{"compound": "dipolar dissociation (DD) channel e⁻ + AlHBr → H⁻ + [AlBr]⁺ + e⁻ (gas phase)", "method": "PBE0-D3(BJ)//ωB97X-D3(BJ)", "remark": "not checked against measurements", "thermochemical threshold energy at 0 K [eV]": 9.92}